{"formula": "L12-ordered Pt3Ni", "xc": "r2SCAN meta-GGA", "formation energy [eV per atom]": -0.09}
{"formula": "ZnTe", "sg": "Pmmn", "xc": "r²SCAN+rVV10", "formation energy [eV per atom]": -0.43, "expt.": "ZnTe (F-43m): formation enthalpy -28.1 kcal/mol (298 K)"}
{"formula": "MnCo5Zn6", "sg": "Immm", "xc": "r2SCAN meta-GGA", "formation energy [eV per atom]": -0.04}
{"formula": "Pd7Ca2Si4", "sg": "Pmn21", "xc": "r2SCAN meta-GGA", "formation energy [eV per atom]": -0.80}
{"formula": "Eu3AlVS7", "sg": "P63", "xc": "r2SCAN meta-GGA", "formation energy [eV per atom]": -1.82}
{"formula": "C12H13NOS", "sg": "P21", "xc": "r²SCAN+rVV10", "formation energy [eV per atom]": -0.13}
{"formula": "Zn2AgMg8", "sg": "C2/m", "xc": "r2SCAN meta-GGA", "formation energy [eV per atom]": -0.06}
{"formula": "Cu2LuGdO2Te2", "sg": "P4mm", "xc": "r2SCAN meta-GGA", "formation energy [eV per atom]": -1.96}